First-principles data

formula	symmetry	method	remark	result
CdSnGeAsP	P1	DFT-r2SCAN	-	ρ_calc 5.22 g/cc; formation energy with respect to competing phases 45 meV per atom; cohesive energy of the solid 3.00 eV atom⁻¹
wurtzite MgSe	-	DFT-HSE06	-	total magnetic moment per atom 0.00 μ_B/atom
L12 TaRh3	-	revTPSS	-	total magnetic moment per atom 0.00 μ_B/atom
BiPdSe	F-43m	r²SCAN+rVV10	-	enthalpy of formation -0.24 eV atom⁻¹
Zn3MnFe8O16	P-4m2, No. 115	r²SCAN+U	without scattering by spins	κL along a at room temperature (BTE, r2SCAN+U) 18.13 W/m·K; κ_lat,b (300 K, BTE, r²SCAN+U) 18.13 W/m·K; lattice thermal conductivity along the c axis at room temperature (BTE, r2SCAN+U) 18.04 W/m·K; maximum directional κL at room temperature from the r2SCAN+U phonon Boltzmann transport equation 18.13 W/m·K; r2SCAN+U BTE mean phonon thermal conductivity at room temperature neglecting phonon-isotope scattering 18.28 W/m·K
A15 Nb3Ga(310) surface	-	DFT-r2SCAN	-	specific surface energy 2.17 J/m2
Sr2Ir2Ge	C2/c	DFT-r2SCAN	-	cell volume per atom 22.9 Å³/atom
Hf2CoAl3	P63/mmc, No. 194	DFT-r2SCAN	-	bulk modulus K 137 GPa
NaNb3O8	P21/c, No. 14	Boltzmann equation in r²SCAN	-	proportion of κL due to wave-like phonon tunnelling at room temperature (Boltzmann equation, r2SCAN) 22.51 %; ratio of κL in the most conductive direction to that in the least conductive at room temperature (Boltzmann transport, r²SCAN) 1.87; minimum principal component of κph(300 K) from the BTE at the r²SCAN level 2.18 W/m·K; mean phonon Γ/ω at room temperature (r2SCAN BTE) 2.47 %; r2SCAN direction-averaged lattice thermal conductivity κL at room temperature 2.99 W/m·K
CuMg2V2O8	P21/c	r²SCAN+U	-	bulk modulus K 114 GPa
antiperovskite La3InN	-	DFT-r2SCAN	-	λ⟨ω²⟩ 129 meV²; α²F-weighted log-average phonon energy from r2SCAN, including any correction for SOC 14.1 meV
cristobalite-like GeSe2	I-42d	perturbation theory (r²SCAN)	-	AMSET input high-frequency relative permittivity 6.9
ZnIn2SiN4(102) surface	I-42m, No. 121	DFT-r2SCAN	-	specific surface energy 1.79 J/m2
HfTe3O8	Ia-3, No. 206	r²SCAN with the gap of HSE06, with independent particles	-	maximum principal long-wavelength index of refraction 2.02; Wemple–DiDomenico oscillator energy 8.5 eV
Ca3MoO6(112) surface	P21/c, No. 14	DFT-r2SCAN	-	E_vac − E_VBM 5.68 eV
RbMg4P3	P4/mmm, No. 123	r²SCAN+rVV10	-	κL along the highest-κ direction at room temperature (r2SCAN, BTE) 4.05 W/m·K
SrZn2O3	Immm, No. 71	G0W0 from r²SCAN (with r²SCAN's spin-orbit coupling added)	-	calculated min. direct gap (G0W0, incl. SOC) 4.08 eV
NbRh2	Cmmm, No. 65	DFT-r2SCAN	-	plasma energy ħω_p (r2SCAN) 4.18 eV; electrical resistivity of a square nanowire 8 nm wide at room temperature (r2SCAN) 24.3 uOhm cm; phonon-limited electrical resistivity at 77 K from the Ziman formula 3.06 uOhm cm; Drude momentum relaxation time at room temperature calculated with r²SCAN 12.9 fs; phonon-limited (1/ρ)(dρ/dT) at room temperature from r2SCAN 0.366 % per K; ρ_max/ρ_min over crystal directions in r2SCAN 1.98
Mg6N3I2Br	P-3m1, No. 164	DD-RSH-CAM with spin-orbit coupling	-	calculated energy gap 1.29 eV
InAlN2	Pmc21, No. 26	r²SCAN+rVV10	-	enthalpy of formation -0.88 eV atom⁻¹
CaYZn4	Imm2, No. 44	DFT-r2SCAN	-	net transport spin polarization along the majority-spin direction 0.00 %; min. plasma freq. over all directions 4.00 eV; plasma frequency maximized over polarization directions 4.81 eV; resistivity–mean free path product 14.6 10⁻¹⁶ Ω m²; ρλ along the best axis 12.6 10⁻¹⁶ Ω m²; resistivity scaling figure of merit ρ0 × λ (worst axis) 16.3 10⁻¹⁶ Ω m²
Au3In2Ga	Cmcm, No. 63	DFT-r2SCAN	-	bulk modulus K 81 GPa
Ba5B4O10F2	C2/c, No. 15	DFT-r2SCAN	-	shear modulus G 26 GPa; modulus of elasticity in tension 69 GPa
MgAl2GeN4	Pmn21, No. 31	r²SCAN+rVV10	-	calculated energy gap 4.07 eV